Calculated properties

We ran r2SCAN+D3(BJ) on C8H16N2O8S2 [#2] (at p = 4 GPa) and found that its lowest zone-center optical phonon frequency (negative if imaginary) is 54.59 1/cm. We ran PET-OMAD-S (machine-learned potential) on In3As2Sb [Immm] and found that its lowest zone-center optical phonon frequency (negative if imaginary) is 42.47 1/cm. When Ga6NP4As [#156] is calculated with GFN1-xTB (tight binding), the lowest zone-center optical phonon frequency (negative if imaginary) is 39.65 1/cm. We ran PET-OMat-S (machine-learned potential) on Cr2Ir3Pt3 [#69] and found that its lowest zone-center optical phonon frequency (negative if imaginary) is 67.10 1/cm. We ran hybrid DFT (HSE06) on Sc2AlSi2 [#71] and found that its lowest zone-center optical phonon frequency (negative if imaginary) is 166.5 1/cm. We ran r2SCAN+D3(BJ) on C24H12B2N4S4 [#2] (at p = 0.5 GPa) and found that its lowest zone-center optical phonon frequency (negative if imaginary) is 36.65 1/cm. We ran r2SCAN+D3(BJ)-ATM on Sr2Zr3O8 [#12] and found that its lowest zone-center optical phonon frequency (negative if imaginary) is 105.5 1/cm, its average high-frequency dielectric constant is 3.659 and its orientationally averaged refractive index in the long-wavelength limit is 1.913. When Zr2PdAg3Al2 [#156] is calculated with MACE-MPA-0 (machine-learned potential), the lowest zone-center optical phonon frequency (negative if imaginary) is 76.65 1/cm. When VFe2B4 [#71] is calculated with SevenNet-0 (machine-learned potential), the lowest zone-center optical phonon frequency (negative if imaginary) is 129.0 1/cm. When FePdPt2Ni4 [#115] is calculated with PET-OMat-S (machine-learned potential), the lowest zone-center optical phonon frequency (negative if imaginary) is 57.44 1/cm. We ran MACE-MPA-0 (machine-learned potential) on cubic Laves phase CaPt2 and found that its lowest zone-center optical phonon frequency (negative if imaginary) is 72.18 1/cm. We ran MACE-MPA-0 (machine-learned potential) on Ta2Re4Mo [#12] and found that its lowest zone-center optical phonon frequency (negative if imaginary) is 99.81 1/cm. We ran PET-OMat-S (machine-learned potential) on uranium diantimonide (USb2) [#205] and found that its lowest zone-center optical phonon frequency (negative if imaginary) is -31.32 1/cm. We ran DFT (PBEsol) on InGaNSb [#156] and found that its lowest zone-center optical phonon frequency (negative if imaginary) is 52.26 1/cm. When Pt4In [Imma] is calculated with PET-OMat-S (machine-learned potential), the lowest zone-center optical phonon frequency (negative if imaginary) is 24.79 1/cm. We ran PET-OMat-S (machine-learned potential) on Rh3Ni [P63/mmc] and found that its lowest zone-center optical phonon frequency (negative if imaginary) is 95.12 1/cm. When CaCo3CuB [#191] is calculated with SevenNet-0 (machine-learned potential), the lowest zone-center optical phonon frequency (negative if imaginary) is 94.24 1/cm. We ran DFT (PBEsol) on BaSrAgBi [#216] and found that its lowest zone-center optical phonon frequency (negative if imaginary) is 51.29 1/cm. We ran DFT (r2SCAN) on MnNi2Al3 [#123] (remark: not the ground state; doubtful) and found that its lowest zone-center optical phonon frequency (negative if imaginary) is 149.2 1/cm. We ran DFT (r2SCAN) on galena (lead sulfide) ((110) in-plane biaxial strain of -0.5%) and found that its lowest zone-center optical phonon frequency (negative if imaginary) is 44.94 1/cm. When KMgBi [#129] is calculated with DFT (PBEsol), the lowest zone-center optical phonon frequency (negative if imaginary) is 54.41 1/cm. We ran SevenNet-l3i5 (machine-learned potential) on HfZrTi2Si8 [#6] and found that its lowest zone-center optical phonon frequency (negative if imaginary) is 103.5 1/cm. In the lab, Ba0.5Sr0.5TiO3 (alloy, Pm-3m) shows an electronic permittivity of 5.72 (298 K, square of refractive index, film deposited at 40% OMR, refractive index squared) and a refractive index of 2.37 (film, at 600 nm, 298 K). We ran DFT (PBEsol) on BST50 (BaSrTi2O6) [#99] ((001) in-plane biaxial strain of +0.8%) and found that its lowest zone-center optical phonon frequency (negative if imaginary) is -149.0 1/cm, its average high-frequency dielectric constant is 6.415, its orientationally averaged refractive index in the long-wavelength limit is 2.533 and its optical birefringence (extraordinary minus ordinary) is -0.039. We ran DFT (r2SCAN) on CrIr2Sn [Fm-3m] and found that its lowest zone-center optical phonon frequency (negative if imaginary) is 111.2 1/cm.